Relaxed structures from a DFT study of Zn substituting for Co at the coincidence interface of Si-terminated CoSi2(111) with Ta-terminated WC-type TaN(0001)

They can include metastable forms and reference structures, such as a clean host or a free molecule. Learned potentials proposed many of the starting structures, and made any amorphous part.

A periodic cell (Co34N36Si70Ta48Zn), relaxed in r2SCAN with the first 45 atoms held:
189
Lattice="9.3964 3.255 0 -7.5171 6.51 0 -0.1639 0.9145 26.5371" pbc="T T T"
Si 1.687 0.742 0.128
Si -0.131 4.011 0.103
Si 3.576 4.045 0.129
Si 7.318 3.988 0.099
Si -3.946 4.058 0.101
Si -2.024 7.272 0.135
Si 1.707 7.274 0.096
N 1.868 2.199 21.622
N -0.972 2.737 21.575
N 6.531 3.838 21.599
N 3.727 4.382 21.619
N 0.939 4.903 21.608
N -1.88 5.462 21.583
N -4.708 6.033 21.604
N 5.61 6.568 21.572
N -2.832 8.194 21.626
N 2.803 7.103 21.67
N -0.011 7.632 21.677
N 1.852 9.805 21.669
Ta 0.573 3.221 23.025
Ta 5.259 4.99 23.018
Ta -3.072 6.56 23.031
Ta -2.212 3.837 23.082
Ta 8.086 4.396 23.073
Ta 2.438 5.461 23.113
Ta -0.325 5.97 23.085
Ta -5.94 7.055 23.11
Ta 4.397 7.661 23.074
Ta -1.253 8.77 23.114
Ta 3.425 2.756 23.169
Ta 1.547 8.18 23.328
Si 5.187 3.729 25.204
Si 1.699 3.808 25.207
Si 3.328 7.011 25.234
Si -0.369 7.232 25.238
Si -4.138 7.261 25.209
Si 1.672 10.322 25.232
Si -2.219 3.852 25.54
Co -0.35 2.758 25.626
Co -2.204 6.015 25.647
Co 5.301 6.028 25.629
Co -5.937 5.936 25.697
Co 1.456 6.027 25.702
Co -0.284 9.345 25.703
Co 3.421 2.764 26.134
Si -0.197 1.855 1.566
Si -5.83 5.112 1.578
Si -2.063 5.123 1.575
Si 1.68 5.123 1.581
Si 5.442 5.133 1.568
Si -0.185 8.383 1.583
Si 3.559 1.872 1.786
Co -3.947 4.041 2.338
Co -0.2 4.029 2.335
Co 7.318 4.048 2.337
Co 1.684 7.292 2.342
Co 1.649 0.76 2.371
Co 3.564 4.081 2.373
Co -2.042 7.278 2.377
Si -2.081 2.959 3.14
Si 1.67 2.958 3.133
Si 5.448 2.967 3.139
Si -3.956 6.201 3.145
Si -0.176 6.19 3.136
Si 3.564 6.24 3.14
Si 1.655 9.454 3.145
Si -0.232 4.056 4.648
Si 1.653 0.799 4.669
Si -3.981 4.061 4.653
Si 3.529 4.063 4.67
Si 7.293 4.073 4.652
Si -2.101 7.323 4.676
Si 1.65 7.318 4.657
Co -2.112 2.986 5.438
Co 1.644 2.971 5.408
Co 5.417 2.992 5.422
Co -3.977 6.233 5.431
Co -0.232 6.225 5.421
Co 3.529 6.231 5.423
Co 1.645 9.495 5.432
Si -0.238 1.9 6.195
Si 3.531 1.901 6.168
Si 1.646 5.146 6.174
Si -2.108 5.154 6.215
Si 5.405 5.159 6.211
Si -0.232 8.402 6.173
Si 3.531 8.403 6.159
Si -2.173 3.02 7.719
Si 1.606 2.989 7.679
Si 5.388 3.025 7.7
Si 3.509 6.231 7.705
Si -3.981 6.272 7.713
Si -0.25 6.253 7.705
Si 1.626 9.514 7.711
Co 3.541 8.399 8.448
Co -0.307 1.959 8.527
Co 3.508 1.966 8.462
Co 1.624 5.142 8.474
Co 5.373 5.178 8.55
Co -0.27 8.424 8.468
Co -2.121 5.179 8.558
Si -5.89 7.334 9.092
Si 1.635 7.341 9.172
Si -4 4.086 9.308
Si -0.254 4.119 9.267
Si 3.498 4.1 9.299
Si 7.229 4.069 9.265
Si -2.163 7.381 9.263
Si -0.36 1.835 10.742
Si 3.432 1.952 10.705
Si 1.676 5.234 10.692
Si 3.536 8.415 10.697
Si -0.289 8.465 10.681
Si 5.343 5.186 10.811
Si -2.228 5.287 10.771
Co -5.977 7.344 11.303
Co 1.661 7.358 11.446
Co -2.276 7.39 11.647
Co 7.154 3.969 11.738
Co -3.873 4.065 11.822
Co 3.412 4.196 11.797
Si 5.201 3.023 12.144
Si -2.079 2.796 12.211
Zn -0.223 4.351 12.155
Si -4.277 6.307 12.232
Si 3.536 6.405 12.204
Si 1.686 9.535 12.225
Si 1.697 2.788 12.3
Si -0.259 6.79 12.297
Ta 5.327 4.936 14.152
Ta 3.464 2.768 14.317
Ta 8.117 4.358 14.327
Ta -5.959 7.115 14.261
Ta 1.564 8.104 14.346
Ta -1.223 8.669 14.319
Ta -2.196 3.879 14.435
Ta 2.485 5.433 14.352
Ta -3.08 6.551 14.421
Ta 4.406 7.667 14.358
Ta 0.589 3.284 14.489
Ta -0.315 5.928 14.528
N 1.891 2.2 15.822
N 6.561 3.834 15.76
N 3.757 4.373 15.771
N -4.7 6.022 15.813
N 5.614 6.55 15.801
N 2.821 7.07 15.821
N -2.804 8.18 15.833
N 1.87 9.786 15.784
N -0.971 2.733 15.871
N 0.953 4.896 15.921
N -1.889 5.46 15.927
N 0.005 7.625 15.868
Ta 5.314 4.916 17.224
Ta 3.446 2.747 17.258
Ta 0.621 3.278 17.307
Ta -2.21 3.825 17.295
Ta 8.131 4.366 17.259
Ta 2.507 5.46 17.281
Ta -0.315 6.004 17.333
Ta -3.145 6.552 17.291
Ta -5.961 7.085 17.255
Ta 4.371 7.631 17.264
Ta 1.562 8.174 17.281
Ta -1.257 8.72 17.266
N 1.877 2.197 18.725
N -0.957 2.736 18.729
N 6.561 3.834 18.706
N 3.75 4.375 18.713
N 0.94 4.918 18.745
N -1.891 5.462 18.742
N -4.716 6.008 18.72
N 5.616 6.544 18.709
N 2.805 7.094 18.738
N -0.004 7.642 18.749
N -2.828 8.185 18.727
N 1.866 9.796 18.729
Ta 5.304 4.92 20.15
Ta 3.432 2.753 20.186
Ta 0.616 3.287 20.172
Ta -2.21 3.834 20.166
Ta 8.122 4.368 20.173
Ta 2.496 5.467 20.192
Ta -0.317 6.008 20.197
Ta -3.147 6.556 20.171
Ta -5.97 7.09 20.184
Ta 4.364 7.643 20.175
Ta 1.552 8.178 20.233
Ta -1.266 8.719 20.188

A periodic cell (Co34N36Si70Ta48Zn), relaxed in r2SCAN with the first 45 atoms held:
189
Lattice="9.3964 3.255 0 -7.5171 6.51 0 -0.1639 0.9145 26.5371" pbc="T T T"
Si 1.687 0.742 0.128
Si -0.131 4.011 0.103
Si 3.576 4.045 0.129
Si 7.318 3.988 0.099
Si -3.946 4.058 0.101
Si -2.024 7.272 0.135
Si 1.707 7.274 0.096
N 1.868 2.199 21.622
N -0.972 2.737 21.575
N 6.531 3.838 21.599
N 3.727 4.382 21.619
N 0.939 4.903 21.608
N -1.88 5.462 21.583
N -4.708 6.033 21.604
N 5.61 6.568 21.572
N -2.832 8.194 21.626
N 2.803 7.103 21.67
N -0.011 7.632 21.677
N 1.852 9.805 21.669
Ta 0.573 3.221 23.025
Ta 5.259 4.99 23.018
Ta -3.072 6.56 23.031
Ta -2.212 3.837 23.082
Ta 8.086 4.396 23.073
Ta 2.438 5.461 23.113
Ta -0.325 5.97 23.085
Ta -5.94 7.055 23.11
Ta 4.397 7.661 23.074
Ta -1.253 8.77 23.114
Ta 3.425 2.756 23.169
Ta 1.547 8.18 23.328
Si 5.187 3.729 25.204
Si 1.699 3.808 25.207
Si 3.328 7.011 25.234
Si -0.369 7.232 25.238
Si -4.138 7.261 25.209
Si 1.672 10.322 25.232
Si -2.219 3.852 25.54
Co -0.35 2.758 25.626
Co -2.204 6.015 25.647
Co 5.301 6.028 25.629
Co -5.937 5.936 25.697
Co 1.456 6.027 25.702
Co -0.284 9.345 25.703
Co 3.421 2.764 26.134
Si -0.163 1.815 1.566
Si -5.794 5.072 1.578
Si -2.023 5.08 1.573
Si 1.716 5.08 1.582
Si 5.477 5.086 1.568
Si -0.146 8.339 1.583
Si 3.608 1.814 1.788
Co -3.903 3.99 2.334
Co -0.154 3.979 2.34
Co 7.359 3.997 2.336
Co 1.729 7.243 2.343
Co 1.688 0.714 2.371
Co 3.606 4.023 2.374
Co -1.992 7.227 2.377
Si -2.029 2.9 3.132
Si 1.72 2.897 3.146
Si 5.5 2.906 3.148
Si -3.906 6.144 3.129
Si -0.123 6.134 3.143
Si 3.616 6.179 3.134
Si 1.702 9.398 3.146
Si -3.888 3.958 4.644
Si -0.129 3.949 4.654
Si 3.636 3.945 4.677
Si 7.384 3.956 4.65
Si -5.78 7.2 4.669
Si -1.997 7.206 4.675
Si 1.751 7.201 4.657
Co -2.015 2.87 5.423
Co 1.756 2.854 5.432
Co 5.526 2.861 5.436
Co -3.884 6.128 5.403
Co -0.119 6.115 5.43
Co 3.642 6.113 5.418
Co 1.735 9.364 5.433
Si -0.135 1.775 6.166
Si 3.644 1.776 6.193
Si -2.003 5.033 6.18
Si 1.762 5.026 6.177
Si 5.521 5.026 6.21
Si -0.121 8.273 6.223
Si 3.636 8.285 6.154
Si -2.01 2.838 7.711
Si 1.769 2.82 7.712
Si 5.569 2.845 7.711
Si -3.857 6.109 7.673
Si -0.103 6.068 7.713
Si 3.669 6.06 7.701
Si 1.77 9.307 7.719
Co 3.705 8.222 8.44
Co -0.152 1.726 8.466
Co 3.71 1.762 8.509
Co -2.009 5.007 8.491
Co 1.786 4.99 8.474
Co 5.538 4.983 8.547
Co -0.107 8.22 8.56
Si -5.746 7.162 9.094
Si -0.104 3.898 9.209
Si 1.833 7.156 9.231
Si -3.851 3.881 9.291
Si 3.652 3.925 9.277
Si 7.403 3.878 9.312
Si -1.968 7.146 9.257
Si -0.129 1.7 10.712
Si 3.608 1.812 10.728
Si -1.978 4.861 10.697
Si 1.816 4.956 10.7
Si 3.734 8.243 10.682
Si 5.557 4.961 10.809
Si 0.028 8.207 10.777
Co -5.723 7.176 11.309
Co -0.127 3.88 11.519
Co 1.927 7.218 11.569
Co 7.304 3.726 11.806
Co -3.725 3.839 11.79
Co 3.588 3.975 11.766
Si 3.751 6.137 12.14
Si -1.854 2.634 12.224
Si 1.744 2.696 12.229
Si 5.328 2.807 12.195
Si 0.336 5.944 12.231
Zn -1.866 6.925 12.164
Si 1.918 9.451 12.231
Si -4.154 6.016 12.321
Ta 5.312 4.945 14.148
Ta 3.426 2.82 14.325
Ta 2.427 5.497 14.301
Ta -5.946 7.131 14.262
Ta 4.366 7.652 14.323
Ta 0.534 3.35 14.366
Ta -2.24 3.897 14.383
Ta 8.131 4.37 14.353
Ta 1.52 8.153 14.387
Ta -1.243 8.722 14.422
Ta -0.409 6.04 14.51
Ta -3.141 6.608 14.51
N 1.848 2.246 15.785
N -0.988 2.769 15.829
N 6.558 3.871 15.796
N 3.736 4.414 15.754
N -4.739 6.024 15.83
N 5.597 6.574 15.784
N 2.783 7.098 15.823
N 1.864 9.81 15.804
N 0.908 4.939 15.862
N -1.936 5.482 15.931
N -0.023 7.652 15.912
N -2.839 8.231 15.878
Ta 5.294 4.943 17.223
Ta 3.416 2.778 17.26
Ta 0.6 3.307 17.269
Ta -2.227 3.847 17.28
Ta 8.118 4.396 17.262
Ta 2.481 5.48 17.261
Ta -0.339 6.022 17.328
Ta -3.17 6.574 17.315
Ta -5.982 7.111 17.255
Ta 4.348 7.648 17.259
Ta 1.544 8.194 17.296
Ta -1.279 8.746 17.3
N 1.858 2.219 18.717
N -0.967 2.757 18.718
N 6.549 3.857 18.712
N 3.732 4.395 18.709
N 0.924 4.931 18.73
N -1.905 5.473 18.743
N -4.736 6.02 18.724
N 5.603 6.56 18.706
N 2.792 7.105 18.736
N -2.846 8.203 18.74
N 1.856 9.814 18.733
N -0.016 7.653 18.759
Ta 5.295 4.93 20.15
Ta 3.422 2.763 20.186
Ta 0.608 3.296 20.163
Ta -2.217 3.842 20.162
Ta 8.116 4.379 20.173
Ta 2.487 5.475 20.186
Ta -0.324 6.014 20.196
Ta -3.155 6.563 20.176
Ta -5.977 7.1 20.185
Ta 4.357 7.65 20.174
Ta 1.546 8.185 20.237
Ta -1.274 8.728 20.196

A periodic cell (Co34N36Si70Ta48Zn), relaxed in r2SCAN with the first 45 atoms held:
189
Lattice="9.3964 3.255 0 -7.5171 6.51 0 -0.1639 0.9145 26.5371" pbc="T T T"
Si 1.687 0.742 0.128
Si -0.131 4.011 0.103
Si 3.576 4.045 0.129
Si 7.318 3.988 0.099
Si -3.946 4.058 0.101
Si -2.024 7.272 0.135
Si 1.707 7.274 0.096
N 1.868 2.199 21.622
N -0.972 2.737 21.575
N 6.531 3.838 21.599
N 3.727 4.382 21.619
N 0.939 4.903 21.608
N -1.88 5.462 21.583
N -4.708 6.033 21.604
N 5.61 6.568 21.572
N -2.832 8.194 21.626
N 2.803 7.103 21.67
N -0.011 7.632 21.677
N 1.852 9.805 21.669
Ta 0.573 3.221 23.025
Ta 5.259 4.99 23.018
Ta -3.072 6.56 23.031
Ta -2.212 3.837 23.082
Ta 8.086 4.396 23.073
Ta 2.438 5.461 23.113
Ta -0.325 5.97 23.085
Ta -5.94 7.055 23.11
Ta 4.397 7.661 23.074
Ta -1.253 8.77 23.114
Ta 3.425 2.756 23.169
Ta 1.547 8.18 23.328
Si 5.187 3.729 25.204
Si 1.699 3.808 25.207
Si 3.328 7.011 25.234
Si -0.369 7.232 25.238
Si -4.138 7.261 25.209
Si 1.672 10.322 25.232
Si -2.219 3.852 25.54
Co -0.35 2.758 25.626
Co -2.204 6.015 25.647
Co 5.301 6.028 25.629
Co -5.937 5.936 25.697
Co 1.456 6.027 25.702
Co -0.284 9.345 25.703
Co 3.421 2.764 26.134
Si -0.222 1.797 1.564
Si -2.087 5.064 1.575
Si 1.657 5.059 1.584
Si 5.415 5.072 1.57
Si -0.208 8.321 1.584
Si 3.542 8.309 1.579
Si 3.525 1.788 1.787
Co -3.98 3.97 2.338
Co -0.228 3.958 2.337
Co 7.285 3.976 2.332
Co 1.657 7.218 2.34
Co 1.613 0.691 2.373
Co 3.535 3.999 2.371
Co -2.072 7.206 2.379
Si -2.117 2.875 3.124
Si 1.635 2.876 3.142
Si 5.412 2.881 3.14
Si -3.995 6.119 3.144
Si -0.21 6.109 3.136
Si 3.528 6.151 3.141
Si 1.617 9.37 3.131
Si -0.294 3.903 4.649
Si 7.234 3.908 4.644
Si -4.053 3.908 4.652
Si 3.475 3.906 4.675
Si -5.935 7.164 4.668
Si -2.166 7.154 4.679
Si 1.596 7.154 4.654
Co -2.188 2.813 5.413
Co 1.58 2.823 5.427
Co 5.359 2.815 5.424
Co -4.067 6.071 5.428
Co -0.286 6.06 5.423
Co 3.463 6.064 5.434
Co 1.581 9.316 5.405
Si -0.309 1.722 6.151
Si 3.462 1.733 6.162
Si -2.183 4.977 6.162
Si 1.573 4.975 6.214
Si 5.331 4.971 6.207
Si -0.298 8.223 6.183
Si 3.449 8.227 6.189
Si -2.26 2.753 7.698
Si 1.498 2.777 7.71
Si 5.306 2.773 7.706
Si -4.121 6.024 7.706
Si -0.361 6.013 7.708
Si 3.41 5.973 7.713
Si 1.542 9.25 7.676
Co -0.412 1.639 8.443
Co 3.406 1.717 8.452
Co -2.251 4.914 8.457
Co 5.271 4.913 8.547
Co 3.387 8.118 8.513
Co -0.334 8.184 8.49
Co 1.506 4.932 8.551
Si -5.998 7.101 9.087
Si -0.397 3.792 9.226
Si -2.258 7.093 9.19
Si 3.379 3.846 9.31
Si 7.127 3.818 9.295
Si 1.492 7.07 9.256
Si 5.288 7.07 9.263
Si -0.414 1.561 10.691
Si 3.335 1.676 10.7
Si -2.316 4.857 10.675
Si 3.474 8.11 10.733
Si -0.498 8.175 10.7
Si 1.417 4.783 10.767
Si 5.236 4.864 10.812
Co -6.03 7.001 11.301
Co -2.322 7.085 11.481
Co -0.404 3.665 11.556
Co 7.024 3.675 11.802
Co 3.284 3.949 11.813
Co 5.365 7.032 11.764
Si -2.218 2.554 12.148
Si 1.528 2.501 12.226
Si 5.044 2.684 12.204
Si -0.818 5.682 12.243
Si -4.258 6.025 12.223
Si 3.471 6.121 12.205
Zn 1.211 6.99 12.155
Si 1.597 9.431 12.317
Ta 5.336 4.956 14.138
Ta 3.432 2.8 14.348
Ta -2.141 3.927 14.317
Ta 8.139 4.416 14.335
Ta -5.94 7.117 14.252
Ta 4.44 7.666 14.324
Ta 0.606 3.371 14.408
Ta 2.492 5.485 14.418
Ta -3.045 6.627 14.363
Ta -1.196 8.75 14.368
Ta -0.231 6.09 14.522
Ta 1.61 8.193 14.502
N 1.878 2.24 15.804
N -0.941 2.795 15.83
N 6.592 3.876 15.781
N 3.777 4.398 15.793
N -4.669 6.045 15.783
N 5.656 6.576 15.753
N -2.794 8.23 15.827
N 1.893 9.853 15.831
N 0.96 4.95 15.916
N -1.861 5.508 15.867
N 2.855 7.108 15.875
N 0.029 7.696 15.931
Ta 5.334 4.949 17.221
Ta 3.455 2.777 17.262
Ta 0.633 3.315 17.286
Ta -2.19 3.864 17.256
Ta 8.149 4.413 17.262
Ta 2.524 5.489 17.299
Ta -0.304 6.038 17.332
Ta -3.126 6.581 17.269
Ta -5.941 7.12 17.253
Ta 4.4 7.662 17.257
Ta 1.584 8.21 17.328
Ta -1.247 8.755 17.286
N 1.884 2.221 18.722
N -0.947 2.766 18.717
N 6.573 3.862 18.71
N 3.763 4.395 18.716
N 0.946 4.937 18.744
N -1.882 5.482 18.728
N -4.7 6.029 18.713
N 5.635 6.569 18.7
N -2.82 8.203 18.728
N 1.881 9.829 18.739
N 2.823 7.114 18.751
N 0.004 7.663 18.764
Ta 5.311 4.934 20.149
Ta 3.437 2.764 20.186
Ta 0.621 3.299 20.167
Ta -2.203 3.847 20.156
Ta 8.128 4.383 20.174
Ta 2.501 5.478 20.196
Ta -0.313 6.018 20.197
Ta -3.14 6.567 20.165
Ta -5.961 7.103 20.184
Ta 4.374 7.655 20.174
Ta 1.559 8.19 20.244
Ta -1.262 8.731 20.194

A periodic cell (Co34N36Si70Ta48Zn), relaxed in r2SCAN with the first 45 atoms held:
189
Lattice="9.3964 3.255 0 -7.5171 6.51 0 -0.1639 0.9145 26.5371" pbc="T T T"
Si 1.687 0.742 0.128
Si -0.131 4.011 0.103
Si 3.576 4.045 0.129
Si 7.318 3.988 0.099
Si -3.946 4.058 0.101
Si -2.024 7.272 0.135
Si 1.707 7.274 0.096
N 1.868 2.199 21.622
N -0.972 2.737 21.575
N 6.531 3.838 21.599
N 3.727 4.382 21.619
N 0.939 4.903 21.608
N -1.88 5.462 21.583
N -4.708 6.033 21.604
N 5.61 6.568 21.572
N -2.832 8.194 21.626
N 2.803 7.103 21.67
N -0.011 7.632 21.677
N 1.852 9.805 21.669
Ta 0.573 3.221 23.025
Ta 5.259 4.99 23.018
Ta -3.072 6.56 23.031
Ta -2.212 3.837 23.082
Ta 8.086 4.396 23.073
Ta 2.438 5.461 23.113
Ta -0.325 5.97 23.085
Ta -5.94 7.055 23.11
Ta 4.397 7.661 23.074
Ta -1.253 8.77 23.114
Ta 3.425 2.756 23.169
Ta 1.547 8.18 23.328
Si 5.187 3.729 25.204
Si 1.699 3.808 25.207
Si 3.328 7.011 25.234
Si -0.369 7.232 25.238
Si -4.138 7.261 25.209
Si 1.672 10.322 25.232
Si -2.219 3.852 25.54
Co -0.35 2.758 25.626
Co -2.204 6.015 25.647
Co 5.301 6.028 25.629
Co -5.937 5.936 25.697
Co 1.456 6.027 25.702
Co -0.284 9.345 25.703
Co 3.421 2.764 26.134
Si -0.176 1.877 1.566
Si -5.811 5.134 1.578
Si -2.04 5.144 1.574
Si 1.7 5.145 1.579
Si 5.459 5.154 1.565
Si -0.166 8.403 1.581
Si 3.59 1.899 1.786
Co -3.923 4.068 2.334
Co -0.173 4.056 2.337
Co 7.339 4.074 2.334
Co 1.705 7.319 2.339
Co 1.676 0.789 2.368
Co 3.588 4.106 2.372
Co -2.015 7.302 2.377
Si -2.052 2.99 3.13
Si 1.699 2.989 3.138
Si 5.477 2.995 3.137
Si -3.926 6.234 3.142
Si -0.149 6.221 3.143
Si 3.59 6.27 3.13
Si 1.68 9.486 3.137
Si -3.933 4.121 4.645
Si -0.172 4.112 4.649
Si 7.344 4.127 4.647
Si 1.698 7.367 4.65
Si 1.707 0.858 4.667
Si 3.582 4.12 4.666
Si -2.047 7.377 4.674
Co 1.709 3.031 5.419
Co -2.057 3.051 5.422
Co 5.468 3.051 5.42
Co -3.923 6.298 5.428
Co -0.175 6.283 5.433
Co 3.579 6.293 5.406
Co 1.7 9.547 5.421
Si -5.81 5.212 6.142
Si -0.179 1.961 6.162
Si 3.591 1.966 6.189
Si -2.051 5.218 6.217
Si 1.707 5.209 6.183
Si 5.463 5.226 6.189
Si -0.177 8.467 6.172
Si -2.08 3.106 7.704
Si 1.71 3.085 7.697
Si 5.466 3.115 7.695
Si -0.175 6.327 7.718
Si 3.569 6.32 7.679
Si -3.886 6.375 7.704
Si 1.696 9.601 7.7
Co -5.749 5.243 8.427
Co -0.212 2.048 8.465
Co 3.618 2.047 8.506
Co 1.71 5.233 8.498
Co 5.44 5.278 8.508
Co -0.207 8.511 8.47
Co -2.045 5.268 8.567
Si 1.701 0.937 9.087
Si 1.712 7.438 9.112
Si -3.908 4.178 9.244
Si 7.326 4.179 9.222
Si -0.156 4.2 9.315
Si 3.571 4.196 9.309
Si -2.061 7.458 9.304
Si -5.819 5.358 10.633
Si -0.18 2.042 10.677
Si -0.215 8.567 10.718
Si 3.582 2.071 10.756
Si 5.424 5.247 10.751
Si 1.706 5.317 10.762
Si -1.918 5.399 10.78
Co -5.864 7.496 11.318
Co 1.766 7.56 11.328
Co 7.268 4.151 11.567
Co 3.553 4.297 11.802
Co -0.146 4.366 11.841
Co -2.134 7.43 11.852
Zn -3.663 4.16 12.038
Si 1.72 3.057 12.191
Si 5.37 3.128 12.173
Si 3.498 6.522 12.226
Si 0.01 6.673 12.192
Si 1.742 9.675 12.209
Si -4.221 6.511 12.251
Si -1.637 2.806 12.386
Ta 5.323 4.895 14.243
Ta 3.442 2.743 14.269
Ta 2.476 5.392 14.329
Ta -5.972 7.103 14.277
Ta 1.567 8.077 14.299
Ta -1.221 8.647 14.348
Ta 0.534 3.271 14.413
Ta 8.109 4.321 14.373
Ta 4.386 7.625 14.408
Ta -2.23 3.859 14.483
Ta -0.377 5.925 14.469
Ta -3.102 6.521 14.454
N 1.871 2.198 15.792
N 6.54 3.809 15.802
N 3.748 4.351 15.765
N -4.72 6.008 15.836
N 2.803 7.044 15.813
N -2.815 8.166 15.832
N 1.867 9.765 15.792
N -0.98 2.711 15.874
N 0.92 4.882 15.877
N -1.91 5.448 15.938
N 5.603 6.525 15.858
N 0.001 7.598 15.852
Ta 3.43 2.735 17.248
Ta 5.301 4.899 17.248
Ta 0.611 3.268 17.286
Ta -2.219 3.812 17.313
Ta 8.124 4.351 17.272
Ta 2.49 5.442 17.268
Ta -0.323 5.99 17.315
Ta -3.157 6.543 17.303
Ta -5.972 7.075 17.255
Ta 4.358 7.617 17.28
Ta 1.552 8.157 17.273
Ta -1.267 8.704 17.273
N 1.868 2.191 18.719
N -0.96 2.727 18.73
N 6.554 3.822 18.716
N 3.737 4.364 18.713
N 0.931 4.908 18.734
N -1.895 5.455 18.744
N -4.726 6 18.726
N 5.608 6.535 18.723
N 2.794 7.082 18.736
N -0.009 7.629 18.745
N -2.838 8.178 18.727
N 1.861 9.784 18.731
Ta 3.426 2.748 20.184
Ta 0.613 3.283 20.168
Ta -2.213 3.83 20.17
Ta 8.119 4.363 20.177
Ta 5.298 4.914 20.156
Ta 2.49 5.462 20.188
Ta -0.32 6.003 20.193
Ta -3.15 6.552 20.173
Ta -5.974 7.086 20.185
Ta 4.358 7.638 20.18
Ta 1.548 8.172 20.231
Ta -1.27 8.713 20.19

A periodic cell (Co34N36Si70Ta48Zn), relaxed in r2SCAN with the first 45 atoms held:
189
Lattice="9.3964 3.255 0 -7.5171 6.51 0 -0.1639 0.9145 26.5371" pbc="T T T"
Si 1.687 0.742 0.128
Si -0.131 4.011 0.103
Si 3.576 4.045 0.129
Si 7.318 3.988 0.099
Si -3.946 4.058 0.101
Si -2.024 7.272 0.135
Si 1.707 7.274 0.096
N 1.868 2.199 21.622
N -0.972 2.737 21.575
N 6.531 3.838 21.599
N 3.727 4.382 21.619
N 0.939 4.903 21.608
N -1.88 5.462 21.583
N -4.708 6.033 21.604
N 5.61 6.568 21.572
N -2.832 8.194 21.626
N 2.803 7.103 21.67
N -0.011 7.632 21.677
N 1.852 9.805 21.669
Ta 0.573 3.221 23.025
Ta 5.259 4.99 23.018
Ta -3.072 6.56 23.031
Ta -2.212 3.837 23.082
Ta 8.086 4.396 23.073
Ta 2.438 5.461 23.113
Ta -0.325 5.97 23.085
Ta -5.94 7.055 23.11
Ta 4.397 7.661 23.074
Ta -1.253 8.77 23.114
Ta 3.425 2.756 23.169
Ta 1.547 8.18 23.328
Si 5.187 3.729 25.204
Si 1.699 3.808 25.207
Si 3.328 7.011 25.234
Si -0.369 7.232 25.238
Si -4.138 7.261 25.209
Si 1.672 10.322 25.232
Si -2.219 3.852 25.54
Co -0.35 2.758 25.626
Co -2.204 6.015 25.647
Co 5.301 6.028 25.629
Co -5.937 5.936 25.697
Co 1.456 6.027 25.702
Co -0.284 9.345 25.703
Co 3.421 2.764 26.134
Si -0.156 1.801 1.565
Si -2.017 5.066 1.571
Si 1.721 5.065 1.58
Si 5.483 5.073 1.567
Si -0.141 8.323 1.581
Si 3.607 8.314 1.578
Si 3.617 1.793 1.787
Co -3.899 3.974 2.332
Co -0.146 3.962 2.338
Co 7.367 3.979 2.332
Co 1.734 7.223 2.343
Co 1.697 0.698 2.37
Co 3.614 4.006 2.371
Co -1.984 7.206 2.38
Si -2.022 2.881 3.125
Si 1.731 2.879 3.143
Si 5.509 2.885 3.138
Si -3.898 6.124 3.135
Si -0.116 6.112 3.147
Si 3.623 6.16 3.131
Si 1.711 9.376 3.137
Si -3.874 3.917 4.642
Si 7.402 3.916 4.643
Si -0.118 3.911 4.65
Si 3.645 3.903 4.674
Si -5.76 7.16 4.666
Si -1.983 7.162 4.676
Si 1.765 7.161 4.656
Co -2 2.827 5.411
Co 1.762 2.813 5.429
Co 5.541 2.82 5.419
Co -3.867 6.081 5.412
Co -0.103 6.07 5.437
Co 3.657 6.07 5.417
Co 1.759 9.324 5.42
Si -0.121 1.731 6.159
Si 3.658 1.734 6.176
Si -1.985 4.985 6.185
Si 1.78 4.982 6.18
Si 5.537 4.979 6.2
Si -0.104 8.232 6.203
Si 3.655 8.239 6.157
Si -1.988 2.793 7.693
Si 1.789 2.763 7.708
Si 5.573 2.771 7.694
Si -3.827 6.038 7.69
Si -0.088 6.011 7.724
Si 3.688 5.994 7.702
Si 1.803 9.235 7.697
Co -0.141 1.649 8.461
Co 3.722 1.698 8.48
Co -1.984 4.941 8.503
Co 1.807 4.929 8.478
Co 5.563 4.921 8.528
Co 3.722 8.148 8.451
Co -0.082 8.165 8.527
Si -5.712 7.093 9.08
Si -0.087 3.847 9.199
Si 7.416 3.805 9.215
Si 1.847 7.085 9.242
Si -3.812 3.828 9.299
Si 3.672 3.844 9.272
Si -1.957 7.077 9.312
Si -0.007 1.677 10.662
Si 1.829 4.894 10.724
Si -0.021 7.981 10.731
Si -3.84 8.139 10.692
Si 3.762 8.14 10.7
Si -1.943 4.904 10.764
Si 5.539 4.908 10.773
Co -5.692 7.088 11.303
Co -0.082 3.775 11.491
Co 1.921 7.12 11.611
Co 3.635 3.894 11.699
Co -3.7 3.74 11.775
Co -1.849 6.972 11.811
Zn 7.258 3.49 12.018
Si 0.171 5.889 12.135
Si -1.804 2.581 12.229
Si 1.801 2.62 12.235
Si -3.96 5.956 12.201
Si 3.766 6.056 12.153
Si 2.06 9.324 12.24
Si 5.085 2.516 12.383
Ta 5.286 4.947 14.203
Ta 0.517 3.357 14.341
Ta 2.415 5.505 14.302
Ta -5.938 7.144 14.264
Ta 4.371 7.675 14.287
Ta 3.396 2.841 14.388
Ta -2.256 3.904 14.359
Ta 8.122 4.387 14.4
Ta -3.116 6.645 14.441
Ta 1.515 8.17 14.407
Ta -0.408 6.069 14.485
Ta -1.237 8.722 14.466
N 1.834 2.25 15.798
N -0.993 2.784 15.828
N 6.546 3.877 15.833
N 3.729 4.436 15.789
N -4.728 6.038 15.803
N 5.588 6.58 15.773
N 2.783 7.106 15.816
N 1.867 9.816 15.821
N 0.896 4.949 15.852
N -1.939 5.495 15.903
N -0.02 7.659 15.925
N -2.852 8.238 15.883
Ta 5.29 4.953 17.238
Ta 4.348 7.658 17.248
Ta 3.41 2.785 17.277
Ta 0.594 3.317 17.266
Ta -2.232 3.858 17.271
Ta 8.115 4.403 17.275
Ta 2.476 5.489 17.263
Ta -0.345 6.027 17.32
Ta -3.172 6.58 17.298
Ta -5.982 7.116 17.254
Ta 1.545 8.201 17.304
Ta -1.283 8.752 17.314
N 1.853 2.223 18.72
N -0.97 2.765 18.718
N 6.547 3.862 18.722
N 3.728 4.402 18.717
N 0.92 4.936 18.729
N -1.908 5.478 18.736
N -4.734 6.025 18.718
N 5.601 6.569 18.706
N 2.792 7.111 18.736
N -2.85 8.204 18.742
N 1.855 9.819 18.738
N -0.018 7.655 18.762
Ta 3.42 2.765 20.19
Ta 0.606 3.3 20.163
Ta -2.218 3.846 20.16
Ta 8.115 4.382 20.177
Ta 5.294 4.934 20.154
Ta 2.485 5.479 20.187
Ta -0.326 6.016 20.194
Ta -3.156 6.565 20.172
Ta -5.978 7.102 20.185
Ta 4.356 7.653 20.172
Ta 1.545 8.188 20.238
Ta -1.275 8.729 20.2
